First-principles data

Crystal & Space group & Theory & Computed E$_g$ [eV] \\
\hline
Cs$_2$CrI$_2$Cl$_2$ & Cmce & r2SCAN+U+rVV10 & 1.81 \\
Li$_3$Cu$_3$MnO$_8$ & R-3m & HSE06 & 2.31 \\
Cr$_4$Zr$_3$NbF$_{24}$ & Pm & r2SCAN+U & 0.91 \\
ZnMoTeO$_6$ & P2$_1$2$_1$2 & HSE06 & 4.13 \\
Bi6GeTe10 & R-3m & HSE06 & 0.92 \\
ordered InSe$_{0.75}$S$_{0.25}$ & Pmn2$_1$ & HSE06 & 1.38 \\
La$_2$Pt$_4$ZnSb$_3$ & P-4m2 & r2SCAN & 0.00 \\
SrBe2AsP & I4mm & HSE06 & 1.26 \\